Calculated properties

β-Ga2O3(100) slab in vacuum (6 cation layers, bulk space group C2/m), indexed using lattice parameters 12.2, 3.0 and 5.8 Å, 2×1 simulation cell, 5 H2O per 35 Å² added to each of the two surfaces
functional: r2SCAN+rVV10
remark: not checked against measurements; some molecules are loosely bound and turn easily; sensitive to the arrangement of H
avg. O bond length (O CN = 3, higher-E_vac side): 1.93 Å
average Bader charge of 3-fold cation-coordinated oxygen at the higher-vacuum-level surface: -1.30 e
average cation–OH bond length for OH coordinated to 1 cation on the higher-vacuum-level face: 1.93 Å
average Bader charge q(OH) at sites with 1 nearest-neighbour cation on the face of higher vacuum level: -0.67 e
⟨d(OH–cation)⟩ for OH shared by 3 cations (higher-vacuum-level surface): 2.12 Å
mean q_Bader of OH bound to 3 cations (face with higher E_vac): -0.66 e

freestanding ZnO thin film with (0001) orientation and 6 cation layers derived from the wurtzite structure (P63mc), adsorption of OH⁻ at the positive polar face and H⁺ at the opposite face, each at an areal density of 2 per 36 Å², 2×2 cell
functional: r2SCAN+rVV10
remark: not checked against measurements
average bond length of 3-fold coordinated O at the negative polar surface: 1.89 Å
mean Bader charge qB of oxygen with 3 cation neighbours at the negatively polarised face: -1.25 e
average cation–OH bond length for 3-fold coordinated OH on the negative polar surface: 2.05 Å
average Bader charge of OH coordinated to 3 cations on the negatively polarized surface: -0.65 e